Calculated properties

BaScHO2 in P3221 by DFT-r2SCAN -> first-neighbor distance r(Sc–O) 2.00 Å, first-neighbor distance r(Sc–H) 2.22 Å, first-neighbor distance r(Ba–O) 2.78 Å
Y2TiRh4P3 in P-4m2 by DFT-r2SCAN -> formation enthalpy -1.21 eV/atom